crystal; space group; system; method; result
W4Te3S5; -; sheet, +1.5% biaxial strain in its plane; PET-OMat-S (machine-learned potential); "strain-induced change in total energy 5.306 meV/atom; mean in-plane stress (σ_xx + σ_yy)/2 (negative in compression) 1.647 N/m"
AgLuO₁₂V₄; P1̄, No. 2; under biaxial strain of +1% in the (001) plane, other dimensions fixed; MACE-MPA-0 (machine-learned potential); "strain-induced change in total energy 1.613 meV/atom; mean in-plane stress σ_∥ (positive = tensile) 1.600 GPa"
WSSe; -; sheet, -1.6% biaxial strain in its plane; PET-MAD-S 1.6 (machine-learned potential); "strain-induced change in total energy 8.071 meV/atom; mean in-plane stress (σ_xx + σ_yy)/2 (negative in compression) -2.676 N/m"
Ga6AlN7; C2/m; +1% biaxial strain in the (100) plane; r²SCAN; "strain-induced change in total energy 2.375 meV/atom; mean in-plane stress σ_∥ (positive = tensile) 4.024 GPa"